Calculated properties

| formula | space group | case | theory | remark | result |
|---|---|---|---|---|---|
| o-HfO₂ | Pca2₁ | (Ti_{Hf} + Sc_{Hf}) complex | r2SCAN | the host may rearrange around Sc_Hf–Ti_Hf(+1); the host may rearrange around Sc_Hf(+1) | binding energy of the complex for Sc_{Hf}⁺¹ + Ti_{Hf}⁰ ⇌ (Sc_{Hf}–Ti_{Hf})⁺¹ (positive if bound) 0.14 eV |
| monoclinic ZrO2 | P21/c | Mg on Zr's site next to Sc on Zr's site | HSE06 | the host may rearrange around Mg_Zr–Sc_Zr(0) | binding energy of the complex for neutral defects (positive if bound) 0.87 eV |
| corundum (Al₂O₃) | - | (Mg_{Al} + Ga_{Al}) complex | HSE06 | some electrons of Ga_Al–Mg_Al(-3) may be the host's own; some electrons of Ga_Al(-2) may be the host's own | binding energy of the complex for Fermi energy at the conduction band edge (positive if bound) -0.73 eV |
| wurtzite AlN | P63mc | Si on Al's site next to a vacancy of N | HSE06 | Si_Al–v_N(-4) may not be converged | binding energy of the complex for Fermi energy at the conduction band edge (positive if bound) 2.68 eV |